DFT results

Q: What does GFN1-xTB (tight binding) give for orthorhombic V$_{4}$ZrN$_{5}$ in Immm (remark: doubtful: it relaxed to a cell whose proportions differ from the given one's by over 8%)?
A: The volume is 8.6 Å³/atom.

Task: estimate the PBE+D3(BJ) result for rhombohedral MoSTe in R3m.
Answer: volume 20.3 Å³/atom

Task: estimate the DFT-PBE result for monoclinic Sn$_{2}$GeSiO$_{8}$ in Pm (+1% biaxial strain parallel to (001)).
Answer: volume 10.8 Å³/atom

Task: estimate the CHGNet 0.3.0 (machine-learned potential) result for tetragonal Nb$_{2}$TaP$_{3}$ in I4/mmm (remark: doubtful: it relaxed to a cell whose proportions differ from the given one's by over 8%).
Answer: volume 16.7 Å³/atom